r2SCAN + spin-orbit coupling run on ReCoB (space group Pnma, no. 62) (remark: not checked against measurements; the lattice has imaginary phonons at 295 K in one or more functionals) finished: ρλ along the a axis at constant λ = 28.5 ×10⁻¹⁶ Ω m², product of bulk resistivity and electron mean free path for current along b, with constant mean free path = 9.52 ×10⁻¹⁶ Ω m², ρ₀λ product along c (constant mean free path approximation) = 20.2 ×10⁻¹⁶ Ω m², orientation-averaged ρ₀λ figure of merit in the constant-mean-free-path approximation = 15.8 ×10⁻¹⁶ Ω m²
LAK run on MoPt2-type WPt2 (remark: not checked against measurements) finished: ρλ along the a axis at constant λ = 5.13 ×10⁻¹⁶ Ω m², product of bulk resistivity and electron mean free path for current along b, with constant mean free path = 11.2 ×10⁻¹⁶ Ω m², ρ₀λ product along c (constant mean free path approximation) = 20.7 ×10⁻¹⁶ Ω m², orientation-averaged ρ₀λ figure of merit in the constant-mean-free-path approximation = 9.02 ×10⁻¹⁶ Ω m²
TASK run on TiRuP (space group P-62m) (remark: not checked against measurements; the lattice has imaginary phonons at 295 K in one or more functionals) finished: ρλ along the a axis at constant λ = 27.9 ×10⁻¹⁶ Ω m², ρ₀λ product along c (constant mean free path approximation) = 8.05 ×10⁻¹⁶ Ω m², orientation-averaged ρ₀λ figure of merit in the constant-mean-free-path approximation = 15.3 ×10⁻¹⁶ Ω m²
HSE run on HfOsP (space group P-62m, no. 189) (remark: not checked against measurements; the lattice has imaginary phonons at 295 K in one or more functionals) finished: ρλ along the a axis at constant λ = 28.4 ×10⁻¹⁶ Ω m², ρ₀λ product along c (constant mean free path approximation) = 10.0 ×10⁻¹⁶ Ω m², orientation-averaged ρ₀λ figure of merit in the constant-mean-free-path approximation = 17.6 ×10⁻¹⁶ Ω m²